First-principles data

orthorhombic Hf5Co2Sb (hafnium cobalt antimonide) (space group Fmmm), neutral Hf_Co center, 32-atom cell
functional: GGA-PBEsol
remark: doubtful: it relaxed to a cell whose proportions differ from the given one's by over 8%
near-Fermi-level density of states (DOS, window half-width ≈ 0.4 eV): 1.007 states/eV per atom

tetragonal Ti2NbGe2 (titanium niobium germanide) (space group P4/mbm), neutral V_Ge center, 40-atom cell
functional: r²SCAN
near-Fermi-level density of states (DOS, window half-width ≈ 0.4 eV): 0.590 states/eV per atom

orthorhombic FeCu4Se2S2 (space group Fmm2)
functional: GGA-PBEsol
near-Fermi-level density of states (DOS, window half-width ≈ 0.4 eV): 0.421 states/eV per atom
spin polarization near the Fermi level: 29.35 %
maximum local spin moment: 2.929 μB
ΔH_mix relative to FeCu4S4 (I-42m) and FeCu4Se4 (I-42m): 3.291 meV per atom

LaZnSi (space group P63/mmc), neutral Si interstitial, 36-atom cell
functional: r²SCAN
near-Fermi-level density of states (DOS, window half-width ≈ 0.4 eV): 0.462 states/eV per atom

hexagonal Hf4GeC2Bi (space group P-6m2)
functional: SOGGA11
near-Fermi-level density of states (DOS, window half-width ≈ 0.4 eV): 0.420 states/eV per atom

Cu3AsSe4 (space group I-42m)
functional: r2SCAN+D3(BJ)-ATM+SOC
near-Fermi-level density of states (DOS, window half-width ≈ 0.4 eV): 0.343 states/eV per atom

rhombohedral Ru-Ir-Co compound Ru2IrCo2 (space group R3m), Au_Co center (next to 6 Co and 6 Ru), 12.5% Au
functional: GGA-PBEsol
near-Fermi-level density of states (DOS, window half-width ≈ 0.4 eV): 1.282 states/eV per atom
spin polarization near the Fermi level: -8.05 %
net μ_spin per cell: 8.587 μB
maximum local spin moment: 1.288 μB

monoclinic Sb3AsTe3 (space group C2/m)
functional: rev-vdW-DF2
near-Fermi-level density of states (DOS, window half-width ≈ 0.4 eV): 0.177 states/eV per atom

In6GaSn2 (space group C2/m)
functional: r²SCAN
near-Fermi-level density of states (DOS, window half-width ≈ 0.4 eV): 0.436 states/eV per atom

triclinic La-Rh-Zn compound LaRhZn11 (space group P-1)
functional: HSE
near-Fermi-level density of states (DOS, window half-width ≈ 0.4 eV): 0.295 states/eV per atom

tetragonal Y2GaSi2 (yttrium gallium silicide) (space group P4/mbm), neutral V_Ga center, 30-atom cell
functional: r²SCAN
near-Fermi-level density of states (DOS, window half-width ≈ 0.4 eV): 0.338 states/eV per atom

delta-AuSn (space group P63/mmc), Ag substituting for Au, 12.5% Ag
functional: r²SCAN
near-Fermi-level density of states (DOS, window half-width ≈ 0.4 eV): 0.355 states/eV per atom

rhombohedral Nb2V2C3 (niobium vanadium carbide) (space group R3m), N_C center (site 1 of 3), 1 in 12
functional: r2SCAN+SOC
near-Fermi-level density of states (DOS, window half-width ≈ 0.4 eV): 0.530 states/eV per atom

monoclinic Sc10Sb5As3Se2 (space group Pm)
functional: r2SCAN+SOC
near-Fermi-level density of states (DOS, window half-width ≈ 0.4 eV): 0.302 states/eV per atom

CrFe5Ni6 (space group C2/m)
functional: GGA-PBEsol
remark: doubtful
near-Fermi-level density of states (DOS, window half-width ≈ 0.4 eV): 0.941 states/eV per atom
spin polarization near the Fermi level: -26.92 %
maximum local spin moment: 2.530 μB

Fe6CoPtNi4 (space group Cm), neutral Pt-on-Ni antisite (site 3 of 4), 36-atom cell
functional: WC
near-Fermi-level density of states (DOS, window half-width ≈ 0.4 eV): 0.863 states/eV per atom
spin polarization near the Fermi level: -45.60 %
net μ_spin per cell: 61.96 μB
maximum local spin moment: 2.780 μB

monoclinic Ta2Ti6Si5Ge3 (space group Pm), Mo_Ta center (next to 3 Ge, 5 Si, 2 Ta and 2 Ti), 1 in 4
functional: GGA-PBEsol
near-Fermi-level density of states (DOS, window half-width ≈ 0.4 eV): 0.615 states/eV per atom

tetragonal Mg-Ni-Au compound MgNiAu6 (space group P4/mmm)
functional: GGA-PBEsol
near-Fermi-level density of states (DOS, window half-width ≈ 0.4 eV): 0.486 states/eV per atom

orthorhombic W-Mo-Al compound W3Mo3Al2 (space group Pmm2)
functional: rev-vdW-DF2
near-Fermi-level density of states (DOS, window half-width ≈ 0.4 eV): 0.421 states/eV per atom

Ta4Se3S5 (space group Cm)
functional: MS-PBEl
near-Fermi-level density of states (DOS, window half-width ≈ 0.4 eV): 0.473 states/eV per atom

tetragonal Hf-Cu-Sn compound HfCuSn (space group I4/mmm), Sb_Sn center, 1 in 10
functional: HSE
near-Fermi-level density of states (DOS, window half-width ≈ 0.4 eV): 0.256 states/eV per atom

monoclinic Ti-V-Cr compound TiV4Cr (space group C2/m)
functional: OFR2
near-Fermi-level density of states (DOS, window half-width ≈ 0.4 eV): 1.515 states/eV per atom

trigonal Ti-Cu-Al compound Ti2CuAl3 (space group P3m1)
functional: GGA-PBEsol
near-Fermi-level density of states (DOS, window half-width ≈ 0.4 eV): 0.709 states/eV per atom

tetragonal Y2Pt3AgGe4 (yttrium platinum silver germanide) (space group P-4m2), neutral Y_Pt center (5-fold site), 30-atom cell
functional: r²SCAN
near-Fermi-level density of states (DOS, window half-width ≈ 0.4 eV): 0.369 states/eV per atom

monoclinic HfTa4VC4 (hafnium tantalum vanadium carbide) (space group P2/m)
functional: GGA-PBEsol
remark: doubtful: it relaxed to a cell whose proportions differ from the given one's by over 8%
near-Fermi-level density of states (DOS, window half-width ≈ 0.4 eV): 0.322 states/eV per atom

europium hafnate pyrochlore
functional: OFR2
near-Fermi-level density of states (DOS, window half-width ≈ 0.4 eV): 0.484 states/eV per atom
spin polarization near the Fermi level: 99.35 %
maximum local spin moment: 5.841 μB

B11 TiAg (space group P4/nmm), Mg_Ti center, 1 in 16
functional: HSE
near-Fermi-level density of states (DOS, window half-width ≈ 0.4 eV): 0.339 states/eV per atom

YRu6P4 (space group P-6m2), neutral Ru vacancy (12-fold site), 33-atom cell
functional: MS-PBEl
remark: doubtful: the average over energy may be far from the value at the Fermi level itself, and can even change the other way
near-Fermi-level density of states (DOS, window half-width ≈ 0.4 eV): 0.464 states/eV per atom

trigonal HfCo6Ge4Si2 (space group P312), Pb_Ge center (site 1 of 3), 1 in 12
functional: DFT-LDA
remark: doubtful: the cells may differ in a second way, such as a distortion that only some of them made, so their differences needn't come from the stated change
near-Fermi-level density of states (DOS, window half-width ≈ 0.4 eV): 0.685 states/eV per atom

Ce5Fe2B6 (space group R-3m), neutral Ce vacancy (14-fold site), 52-atom cell
functional: HSE
remark: doubtful: this method may have relaxed the cell to another structure than the given one
near-Fermi-level density of states (DOS, window half-width ≈ 0.4 eV): 0.473 states/eV per atom

tetragonal Ni-In compound NiIn6 (space group P4/mmm), Al_In center (site 3 of 3), 1 in 24
functional: HSE
near-Fermi-level density of states (DOS, window half-width ≈ 0.4 eV): 0.412 states/eV per atom

monoclinic Sc-Cu-Ga compound Sc2CuGa2 (space group C2/m), neutral V_Cu center, 30-atom cell
functional: DFT-LDA
near-Fermi-level density of states (DOS, window half-width ≈ 0.4 eV): 0.780 states/eV per atom